Calculated properties

1. ScCu4Au [F-43m]: SevenNet-0 (machine-learned potential) softest optical mode frequency at q = 0 (negative if unstable) 71.64 cm^-1
2. Ru3Ti4W [P4/mmm, no. 123]: HSE06 softest optical mode frequency at q = 0 (negative if unstable) 82.47 cm^-1
3. ordered CsLiTe0.75S0.25 [I4mm, no. 107]: PBEsol softest optical mode frequency at q = 0 (negative if unstable) 35.62 cm^-1, average ε_∞ 4.746, long-wavelength refractive index n_∞ averaged over polarisation directions 2.179, linear birefringence (e-ray index minus o-ray index) -0.097
4. AuInNiPd [Pmmm, no. 47], -3% (001) biaxial strain: r²SCAN softest optical mode frequency at q = 0 (negative if unstable) 85.89 cm^-1